First-principles data

1. fcc Cu Σ27 (1 -4 1)/(-11 -4 5) asymmetric grain boundary (θ = 35.4°) with interstitial O, site at rank 65 of 91 in descending stability according to a machine-learned interatomic potential, solute atoms per area 1.23 nm⁻²: r2SCAN + Landauer transport (remark: this method missed its lab check on pure metals' clean boundaries) excess specific resistance relative to the clean boundary 0.143 fΩ m², AR 0.310 fΩ m², electron reflection coefficient R (mean) 25.9 %, areal Landauer conductance 0.8375 ×10¹⁵ S/m²
2. Si substituting for Ru at the Σ7 (321)[-111] symmetric tilt grain boundary in CsCl-type RuAl, 3.0 solute atoms per nm²: PBEsol + Landauer transport (remark: the same calculation in r2SCAN missed its lab check on pure metals' clean boundaries; the solute changed the boundary's structure; may not be converged) excess specific resistance relative to the clean boundary 0.63 fΩ m², AR 1.70 fΩ m², electron reflection coefficient R (mean) 70.0 %, areal Landauer conductance 0.4112 ×10¹⁵ S/m²
3. P segregated to the Σ11 (113)[1-10] symmetric tilt GB in face-centred cubic Rh, at interstitial sites, 2.78 atoms nm⁻² of solute: r2SCAN + Landauer transport (remark: this method missed its lab check on pure metals' clean boundaries; may not be converged) excess specific resistance relative to the clean boundary 0.094 fΩ m², AR 0.288 fΩ m², electron reflection coefficient R (mean) 40.5 %, areal Landauer conductance 1.405 ×10¹⁵ S/m²
4. interstitial O at the asymmetric 22° grain boundary (10 -9 -1 7)/(5 -11 6 7) in hcp Ru, site ranked 3 of 136 from the most stable by a learned potential, 0.84 solute atoms per nm²: LAK + Landauer transport (remark: the same calculation in r2SCAN missed its lab check on pure metals' clean boundaries; the solute changed the boundary's structure) excess specific resistance relative to the clean boundary -0.020 fΩ m², AR 0.644 fΩ m², mean electron reflection probability for incidence from the (10 -9 -1 7) grain 50.0 %, mean electron reflection probability for incidence from the (5 -11 6 7) grain 51.2 %, areal Landauer conductance 0.7862 ×10¹⁵ S/m²